Computed values

tetragonal CoNi$_{5}$ (space group P4/mmm, #123) by DFT (r2SCAN) -> net spin moment 0.89 Bohr magnetons per atom
TaCo4Ga3 (space group I4/mmm) by PET-OMat-S (machine-learned potential) (remark: without LO-TO splitting) -> top zone-centre optical mode 246 cm-1
tetragonal FeAlSi (space group I4mm, #107), neutral Fe-on-Al antisite defect, calculated in a cell of 27 atoms by OFR2 -> DOS near E$_{F}$ (about ±0.4 eV) 0.237 states/eV per atom, spin polarization P close to the Fermi level 14.27 %, net spin magnetization integrated over the cell 9.919 μ_B, maximum atom-resolved spin moment 2.062 μ_B
tetragonal CrBO$_{4}$ (space group I$\bar{4}$, #82), (100) slab, film thickness 4.6 Å by DFT (r2SCAN) -> ionization potential 7.39 eV
orthorhombic Mg$_{2}$La$_{2}$BiSbO (space group Cmcm, #63) by DFT (LDA) (remark: doubtful: it includes the strain energy of another functional's geometry) -> enthalpy of mixing ΔH$_{mix}$ from the I4/mmm end members Mg$_{2}$La$_{2}$Sb$_{2}$O and Mg$_{2}$La$_{2}$Bi$_{2}$O 2.209 meV/atom
tetragonal MgNbZn$_{2}$ (space group P4/mmm, #123) by mBEEF (remark: doubtful: it includes the strain energy of another functional's geometry) -> formation energy per atom -0.10 eV per atom
trigonal NbMoCo$_{4}$ (space group P$\bar{3}$m1, #164), (10$\bar{1}$0) slab, film thickness 8.1 Å by hybrid DFT (HSE06) -> DOS near E$_{F}$ (about ±0.2 eV) 0.318 states/eV per atom, spin polarization P close to the Fermi level 28.00 %
AgCoCl$_{3}$, neutral vacancy on the Cl sublattice (site 1 of 3) in a sheet, calculated in a cell of 20 atoms by HSEsol (remark: not the ground state; doubtful) -> ionization potential 7.07 eV
RbScS$_{2}$, (11$\bar{2}$0)-oriented film, t ≈ 10 Å, outermost Rb atoms replaced with Cs by TASK -> ionization potential 4.02 eV
hexagonal Ta$_{2}$RuAl$_{3}$ (space group P6$_{3}$/mmc, #194), neutral Ta-on-Ru antisite defect, calculated in a cell of 36 atoms by MS1 -> DOS near E$_{F}$ (about ±0.4 eV) 0.638 states/eV per atom
orthorhombic Co$_{8}$Al$_{7}$W (space group Cmmm, #65), intermediate pair by CHGNet 0.3.0 (machine-learned potential) -> defect pairing energy (negative when pairing is favourable) 0.029 eV
tetragonal PdPtGe (space group I$\bar{4}$m2, #119), (100) slab, film thickness 7.9 Å by hybrid DFT (HSE06) -> DOS near E$_{F}$ (about ±0.2 eV) 0.473 states/eV per atom